First-principles data

N8 Si5 Zr1 in R-3m
functional: DFT-LDA
effective mass of electrons: 0.47 m₀

O6 Pb2 Sn1 Ti1 in P4/mmm, under 6 GPa
functional: DFT (PBE)
remark: doubtful
effective mass of electrons: 0.69 m₀

YTaBr7Cl in P1, -2.4% biaxial strain in the (100) plane
functional: DFT-LDA
effective mass of electrons: 1.57 m₀

KAg3Li4S4 in P-43m
functional: MS2
effective mass of electrons: 0.22 m₀